Simulation summary

Sr₄RhGa intermetallic in C2/c, no. 15
functional: DFT (r2SCAN)
V/N: 34.8 Å^3/atom

Ni₂Zn₅ intermetallic in P4/mbm, no. 127
functional: DFT (r2SCAN)
unscreened Drude ħω_p: 6.53 eV
smallest eigenvalue of the unscreened plasma frequency tensor: 5.52 eV
first (lowest) plasmon energy: 13.25 eV
opaque-surface solar absorptance α_sol: 38 %
visible light transmittance of a 10 nm film: 25 %
bandwidth of hyperbolic dispersion: 0.00 eV